DD-RSH-CAM predicts that a lithium dopant on a zinc site (Li(Zn)) in zinc-blende ZnSe (#216) (remark: further charges may be stable) has a (1+/1-) level relative to the valence band maximum of 0.29 eV and a (1+/1-) level's depth below the conduction band minimum of 2.77 eV.
r²SCAN with HSE06 band edges predicts that an interstitial hydrogen atom (Hᵢ) in monoclinic Ba₂LaAg₅S₆ (#12) has a (1+/1-) level relative to the valence band maximum of 1.45 eV and a (1+/1-) level's depth below the conduction band minimum of 0.81 eV.
r²SCAN+rVV10 with HSE06 band edges predicts that a scandium dopant on a magnesium site (Sc(Mg)) in orthorhombic Rb₂Mg₅As₄ (#63) (at (0, 0.36, 0.61), Wyckoff 8f) (remark: further charges may be stable) has a (1+/0) level relative to the valence band maximum of 1.73 eV and a (1+/0) level's depth below the conduction band minimum of 0.38 eV.
HSE06 hybrid DFT predicts that a lead dopant on a bismuth site (Pb(Bi)) in orthorhombic Bi₂GeO₅ (#36) has a (1+/1-) level relative to the valence band maximum of 1.15 eV and a (1+/1-) level's depth below the conduction band minimum of 2.65 eV.
HSE06 hybrid DFT predicts that the vanadium self-interstitial in tetragonal scheelite BiVO₄ has a (2+/0) level relative to the valence band maximum of 2.24 eV, a (2+/0) level's depth below the conduction band minimum of 1.05 eV, a (0/1-) level relative to the valence band maximum of 2.68 eV and a (0/1-) level's depth below the conduction band minimum of 0.61 eV.
HSE06 hybrid DFT gives a nitrogen dopant on an oxygen site (N(O)) in monoclinic La₂Si₂O₇ (#12) (Wyckoff 2c, x = 0, y = 0, z = 0.5) a (1+/0) level relative to the valence band maximum of 1.19 eV, a (1+/0) level's depth below the conduction band minimum of 5.04 eV, a (0/1-) level relative to the valence band maximum of 2.41 eV and a (0/1-) level's depth below the conduction band minimum of 3.82 eV.
PBE0 gives the hydrogen-chlorine pair (Hᵢ–Cl(O)) in sapphire (Al₂O₃) a (2+/0) level relative to the valence band maximum of 5.59 eV.
r²SCAN+rVV10 with HSE06 band edges gives an interstitial hydrogen atom (Hᵢ) in cubic Mg₃ZnSe₄ (#215) a (1+/1-) level relative to the valence band maximum of 1.88 eV and a (1+/1-) level's depth below the conduction band minimum of 1.37 eV.